First-principles data

2H-WTe$_2$ in P6$_3$/mmc / rVV10 / frequency of the highest optical mode at Γ in the computed cell: 230.6 cm⁻¹